Compound, Space group, Case, Functional, Remark, Result
TiGeO4, C2/m, "(100) slab, 14.0 Å thick", LDA, doubtful: it includes the strain energy of another functional's geometry, specific surface energy 1.44 J m⁻²
Cu2Al2S3Se, C2, "point defect Co_Cu, 1/8 substitution", r2SCAN, -, a-axis lattice constant 11.86 Å; lattice constant b 5.366 Å; cell length c 5.385 Å; avg. dopant–NN distance (4 neighbors) 2.336 Å; atomic volume change ΔΩ/Ω0 0.018 %
CuNiCo6Al4, I4/mmm, -, HSE12s, doubtful: the cell isn't fully relaxed, calculated energy band gap 0.00 eV
ordered Zr0.5Ti0.5Te2, P2/m, "point defect Sn_Te (next to 1 Ti and 2 Zr), 1/16 substitution", rVV10, -, electronic DOS in a window of about ±0.4 eV centered on the Fermi energy 0.604 states/eV per atom
Mg3TiCo2Rh2, P-4m2, -, r2SCAN, -, calculated energy band gap 0.00 eV
PtAs, P63/mmc, "(10-10) slab, 13.4 Å thick", r2SCAN, -, calculated energy band gap 0.00 eV
HfNi2B2, I4/mmm, "point defect Zr_Hf, 1/5 substitution", r2SCAN, -, electronic DOS in a window of about ±0.4 eV centered on the Fermi energy 0.517 states/eV per atom
MgCuP, P4/nmm, "(001) slab, 12.2 Å thick", HSE06, -, specific surface energy 0.80 J m⁻²